DFT results

We ran r2SCAN on HSE06 geometries on Sc on Hf's site next to Sc on Hf's site in HfZrO4 (Pc) (polar orthorhombic phase, Hf and Zr in alternate (001) planes, charge -1, spin 1/2, about C1 symmetry, nucleus: Sc with 7 O at 2.11 to 2.31 Å, part of the defect, 2.15 Å from the atom with the most spin) (remark: transition-metal guests' couplings missed their lab check; this charge is never the stable one) and found that its ⁴⁵Sc isotropic hfc constant is -18.3 MHz and its anisotropic hyperfine constant b of ⁴⁵Sc (A∥ = a + 2b) is -0.27 MHz.